Simulation summary

At the DFT-r2SCAN level, a (11-20)-oriented surface of Cr1 N1 Si1 Ti1 [R3m] (film 4.3 angstroms in thickness) shows a surface energy of 1.7 J m-2. According to DFT-r2SCAN, a (10-10)-oriented surface of Co1 Ni2 Zn1 [R-3m] (film 5.8 angstroms in thickness) has a surface energy of 2.0 J m-2. At the DFT-HSE06 level, a (0 1 0)-oriented surface of Cu2 S3 Sn1 [Imm2] (film 22.8 angstroms in thickness) (remark: doubtful: it includes the strain energy of another functional's geometry) shows a surface energy of 0.3 J m-2. According to PET-OMAD-S (machine-learned potential), the (010) surface of CsRbPdSe2 [Imm2] (7.6 Å film) has a surface energy of 0.3 J m-2. According to DFT-PBEsol, a (1 1 0)-oriented surface of In1 N4 Sc2 Y1 [Imma] (film 9.2 angstroms in thickness) has a surface energy of 1.1 J m-2. According to r2SCAN+rVV10+SOC, a (10-10)-oriented surface of Br1 Tl1 [P6_3/mmc] (film 11.6 angstroms in thickness) has a surface energy of 0.2 J m-2. According to PET-OMat-S (machine-learned potential), a (1 0 1)-oriented surface of Cu1 In2 Pd3 [P4/mmm] (film 9.2 angstroms in thickness) has a surface energy of 1.2 J m-2. According to PET-OMat-S (machine-learned potential), the (11-20) surface of Sr2AuN [R3m] (3.8 Å film) has a surface energy of 0.4 J m-2. According to PET-MAD-S 1.6 (machine-learned potential), a (1 0 0)-oriented surface of ordered InP0.2As0.8 [I4/mmm] (film 7.9 angstroms in thickness) has a surface energy of 0.6 J m-2. At the WC level, a (1 0 0)-oriented surface of Co3 Ni3 Pd1 [I4mm] (film 3.8 angstroms in thickness) (remark: doubtful: it includes the strain energy of another functional's geometry) shows a surface energy of 2.8 J m-2. At the DFT-HSE06 level, a (0 0 1)-oriented surface of Co1 Ge1 Zr2 [P2_1/m] (film 13.7 angstroms in thickness) (remark: doubtful: it includes the strain energy of another functional's geometry) shows a surface energy of 1.7 J m-2. At the vdW-DF-cx level, a (1 1 0)-oriented surface of Rh1 Sc4 Zr1 [C2/m] (film 9.4 angstroms in thickness) (remark: doubtful: it includes the strain energy of another functional's geometry) shows a surface energy of 1.8 J m-2. At the DFT-r2SCAN level, a (0 1 0)-oriented surface of As1 S1 Y1 [Pnma] (film 5.7 angstroms in thickness) shows a surface energy of 1.4 J m-2. According to PET-OMat-S (machine-learned potential), the (001) surface of HfAg [P4/nmm] (6.5 Å film) has a surface energy of 2.4 J m-2. According to DFT-r2SCAN, a (1 0 0)-oriented surface of Pt4 Rh3 Ru2 [C2/m] (film 16.4 angstroms in thickness) has a surface energy of 2.9 J m-2. According to DFT-PBEsol, a (10-11)-oriented surface of Ge2 Mn3 [R-3m] (film 8.4 angstroms in thickness) (remark: doubtful) has a surface energy of 1.7 J m-2.